LiCd$_{2}$InTe$_{4}$ [I$\bar{4}$2m]
functional: r²SCAN
volume per atom: 34.3 Å³ per atom